1. FrCu3S2 in P-3m1: r2SCAN electron effective mass 0.45 mₑ
2. I₈BrCl₃ in P1: r2SCAN+D3(BJ) (remark: doubtful: it relaxed to a cell whose proportions differ from the given one's by over 8%) electron effective mass 0.83 mₑ
3. Hg₂Cd₂SSe₃ in P3m1: mTASK electron effective mass 0.08 mₑ
4. CdBa₂F₆ in Immm: r2SCAN electron effective mass 0.59 mₑ